Computed values

Task: estimate the ωB97M-V//ωB97X-D3(BJ) result for the gas-phase electron-impact dissociative ionization SiF2ClBr + e⁻ → Cl⁺ + SiF2Br + 2e⁻ (remark: not checked against measurements).
Answer: 0 K thermochemical threshold energy 17.91 eV

Task: estimate the B2GP-PLYP-D3(BJ)//ωB97X-D3(BJ) result for the gas-phase dissociative electron attachment e⁻ + GaEt2Cl → GaEt2 + Cl⁻ (remark: not checked against measurements).
Answer: 0 K thermochemical threshold energy 1.20 eV

Q: What does B2GP-PLYP-D3(BJ)//ωB97X-D3(BJ) give for the gas-phase dissociative electron attachment e⁻ + TaCl4(NHtBu) → TaCl4⁻ + NHtBu (remark: not checked against measurements; a ground state's spin is unsure)?
A: The 0 K thermochemical threshold energy is 1.92 eV.

Task: estimate the r²SCAN-D4//ωB97X-D3(BJ) result for the gas-phase dissociative ionization e⁻ + SiF3(dmae) → SiF2(dmae) + F⁺ + 2 e⁻ (dmae: 2-dimethylaminoethoxo) (remark: not checked against measurements).
Answer: 0 K thermochemical threshold energy 24.19 eV

Q: What does B2GP-PLYP-D3(BJ)//ωB97X-D3(BJ) give for the gas-phase electron-impact dissociative ionization e + BHCl2 → BCl2⁺ + H + 2e (remark: not checked against measurements)?
A: The 0 K thermochemical threshold energy is 11.68 eV.

Task: estimate the PBE0-D3(BJ)//ωB97X-D3(BJ) result for the gas-phase dissociative ionization e⁻ + Rh(MeCp)(C2H4)2 → Rh(MeCp)(C2H4)⁺ + C2H4 + 2 e⁻ (remark: not checked against measurements).
Answer: 0 K thermochemical threshold energy 8.13 eV

Q: What does PBE0-D3(BJ)//ωB97X-D3(BJ) give for the loss of I⁻ from TiCl2I on gas-phase electron attachment to leave neutral TiCl2 (remark: not checked against measurements)?
A: The 0 K thermochemical threshold energy is 0.07 eV.

Q: What does PBE0-D3(BJ)//ωB97X-D3(BJ) give for the gas-phase ion-pair formation e⁻ + benzotriazole → C6H4N3⁺ (SMILES c1ccc2c(c1)[N]N=N2) + H⁻ + e⁻ (remark: not checked against measurements; a ground state's spin is unsure)?
A: The 0 K thermochemical threshold energy is 13.08 eV.

Task: estimate the PBE0-D3(BJ)//ωB97X-D3(BJ) result for the gas-phase dissociative ionization e⁻ + ZrCl4(NMe3) → ZrCl3(NMe3) + Cl⁺ + 2 e⁻ (remark: not checked against measurements).
Answer: 0 K thermochemical threshold energy 17.60 eV

Task: estimate the PBE0-D3(BJ)//ωB97X-D3(BJ) result for the gas-phase dissociative electron attachment e⁻ + BMe(OMe) → B(OMe) + CH3⁻ (remark: not checked against measurements).
Answer: 0 K thermochemical threshold energy 2.69 eV

Q: What does B2GP-PLYP-D3(BJ)//ωB97X-D3(BJ) give for the gas-phase dissociative ionization e⁻ + SnF2(NH2) → SnF(NH2) + F⁺ + 2 e⁻ (remark: not checked against measurements)?
A: The 0 K thermochemical threshold energy is 20.20 eV.

Task: estimate the r²SCAN-D4//ωB97X-D3(BJ) result for the gas-phase ion-pair formation e⁻ + SiN → Si⁻ + N⁺ + e⁻ (parent molecule: silicon mononitride) (remark: not checked against measurements).
Answer: 0 K thermochemical threshold energy 17.80 eV

Task: estimate the ωB97M-V//ωB97X-D3(BJ) result for the gas-phase dissociative ionization e⁻ + PCl2(SMe) → PCl2⁺ + SMe + 2 e⁻ (remark: not checked against measurements).
Answer: 0 K thermochemical threshold energy 11.17 eV

Q: What does ωB97M-V//ωB97X-D3(BJ) give for the Pb(OH)3⁺ + OH⁻ channel in the electron-impact ion-pair dissociation of gas-phase Pb(OH)4 (remark: not checked against measurements)?
A: The 0 K thermochemical threshold energy is 9.49 eV.

Q: What does PBE0-D3(BJ)//ωB97X-D3(BJ) give for GaH2⁻ formation by electron attachment to gas-phase GaH2F with loss of a neutral fluorine atom (remark: not checked against measurements)?
A: The 0 K thermochemical threshold energy is 4.39 eV.

Q: What does ωB97M-V//ωB97X-D3(BJ) give for the gas-phase dissociative ionization e⁻ + OSiMe3 → SiMe3 + O⁺ + 2 e⁻ (parent molecule: trimethylsiloxyl radical) (remark: not checked against measurements; unsure, as CCSD(T) disagrees)?
A: The 0 K thermochemical threshold energy is 18.85 eV.

Q: What does ωB97M-V//ωB97X-D3(BJ) give for the reaction GeH2(py)(g) + e⁻ → GeH2⁻(g) + C5H5N(g) (py: pyridine) (remark: not checked against measurements)?
A: The 0 K thermochemical threshold energy is 0.00 eV.

Task: estimate the B2GP-PLYP-D3(BJ)//ωB97X-D3(BJ) result for the gas-phase ion-pair formation e⁻ + ZnMeCl → ZnCl⁻ + CH3⁺ + e⁻ (remark: not checked against measurements).
Answer: 0 K thermochemical threshold energy 10.80 eV

Q: What does PBE0-D3(BJ)//ωB97X-D3(BJ) give for the gas-phase dissociative electron attachment e⁻ + SnHEt2 → SnHEt + C2H5⁻ (remark: not checked against measurements)?
A: The 0 K thermochemical threshold energy is 1.93 eV.

Q: What does ωB97M-V//ωB97X-D3(BJ) give for the gas-phase ion-pair formation e⁻ + SMe → CH3⁺ + S⁻ + e⁻ (parent molecule: methanethiyl radical) (remark: not checked against measurements)?
A: The 0 K thermochemical threshold energy is 10.79 eV.

Q: What does r²SCAN-D4//ωB97X-D3(BJ) give for the gas-phase electron-impact dissociative ionization e + SnH(CF3) → Sn(CF3)⁺ + H + 2e (remark: not checked against measurements)?
A: The 0 K thermochemical threshold energy is 10.33 eV.

Q: What does ωB97M-V//ωB97X-D3(BJ) give for the gas-phase electron-impact dissociative ionization WO2I2 + e⁻ → O⁺ + WOI2 + 2e⁻ (remark: not checked against measurements)?
A: The 0 K thermochemical threshold energy is 20.53 eV.

Q: What does PBE0-D3(BJ)//ωB97X-D3(BJ) give for the gas-phase ion-pair formation e⁻ + SbMe2(iPr) → SbMe(iPr)⁺ + CH3⁻ + e⁻ (remark: not checked against measurements)?
A: The 0 K thermochemical threshold energy is 9.75 eV.

Q: What does r²SCAN-D4//ωB97X-D3(BJ) give for electron-impact cracking of MoF4(NH2) gas to MoF4⁺ + NH2 + 2e⁻ (remark: not checked against measurements)?
A: The 0 K thermochemical threshold energy is 12.33 eV.